Simulation summary

Crystal, Space group, System, Theory, Computed bandgap [eV]
Zr2V2C3Si, Imm2, -, HSE, 0.00
In2BP3, I-4m2, -1.5% uniaxial strain along [001], HSE, 1.04